First-principles data

* monoclinic AlMo$_{2}$W (P2/m), ε$_{biax}$ = -0.8% in the (100) plane: SCAN density of states within about 0.2 eV of the Fermi level 0.637 states/eV per atom, mean Fermi velocity 4.408 10⁵ m/s
* WTaIrPt (Pmm2): DFT (LDA) density of states within about 0.2 eV of the Fermi level 0.675 states/eV per atom, mean Fermi velocity 4.194 10⁵ m/s
* tetragonal MoN$_{2}$Nb (P4/mmm): SCAN density of states within about 0.2 eV of the Fermi level 0.585 states/eV per atom, mean Fermi velocity 5.747 10⁵ m/s
* orthorhombic CGeSiSn (Pmm2), at 8 gigapascals: rev-vdW-DF2 density of states within about 0.2 eV of the Fermi level 0.248 states/eV per atom, mean Fermi velocity 8.873 10⁵ m/s
* rhombohedral NSr$_{2}$ (R$\bar{3}$m): DFT-PBEsol density of states within about 0.2 eV of the Fermi level 0.323 states/eV per atom, mean Fermi velocity 4.671 10⁵ m/s
* cubic AlMoRu$_{2}$ (Fm$\bar{3}$m), same cell size and shape as MoCo$_{2}$Al: PW91 density of states within about 0.2 eV of the Fermi level 0.594 states/eV per atom, mean Fermi velocity 3.527 10⁵ m/s
* trigonal CGe$_{3}$ (P3m1), ε$_{biax}$ = -1.6% in the (0001) plane: GFN1-xTB (tight binding) density of states within about 0.2 eV of the Fermi level 0.132 states/eV per atom, energy relative to the unstrained cell 5.406 meV/atom, mean in-plane stress, positive in tension -2.978 GPa
* orthorhombic OTaTe (Pmn2$_{1}$), at 2.5 gigapascals: DFT-PBEsol density of states within about 0.2 eV of the Fermi level 0.590 states/eV per atom